At the hybrid DFT (HSE06) level, PbAs (space group P-3m1) shows a density of states within about 0.2 eV of the Fermi level of 0.214 states/eV per atom and a mean Fermi velocity of 7.556 10⁵ m/s.
According to hybrid DFT (HSE06), YPdSb2 (space group P4/nmm) has a density of states within about 0.4 eV of the Fermi level of 0.437 states/eV per atom.
According to vdW-DF3-opt2, Fe$_3$Ir (space group P6$_3$/mmc) (+3% equibiaxial strain in (0001)) has a calculated band gap of 0.00 eV.
According to hybrid DFT (HSE06), MgNi$_4$Zn$_3$ (space group P4/mmm) has a density of states within about 0.2 eV of the Fermi level of 0.199 states/eV per atom.
According to DD-RSH-CAM, C$_{18}$H$_4$Cl$_4$Sb$_4$S$_4$ (space group P$\bar{1}$) (remark: doubtful: the cells may differ in a second way, such as a distortion that only some of them made, so their differences needn't come from the stated change) has a calculated smallest direct gap of 2.300 eV.
According to PET-OMAD-S (machine-learned potential), Al$_3$B$_5$N$_5$As$_3$ (space group P3m1) has a volume of 10.6 Å³/atom.
At the vdW-DF-C09 level, NiCo$_2$Ge$_2$ (space group P4/mbm) (at 20 gigapascals) shows a density of states within about 0.2 eV of the Fermi level of 0.634 states/eV per atom.
At the DFT-LDA level, GaGeTe$_3$ (space group P$\bar{3}$1m) shows a density of states within about 0.2 eV of the Fermi level of 0.130 states/eV per atom.
At the DD-r2SCANH level, CsMnSb (space group P4/nmm) shows a calculated band gap of 1.45 eV.
At the AM05 level, Pd$_3$NiSn$_2$Sb$_6$ (space group R$\bar{3}$) shows a density of states within about 0.4 eV of the Fermi level of 0.445 states/eV per atom.
According to PET-OMAD-S+D3(BJ) (machine-learned potential), Ca4Zn2As2BiSb (space group Cm) has a volume of 24.1 Å³/atom.
At the DFT (PBEsol) level, Pt$_3$Pd$_4$Cu (space group I4/mmm) (at 15 gigapascals) shows a density of states within about 0.2 eV of the Fermi level of 1.285 states/eV per atom.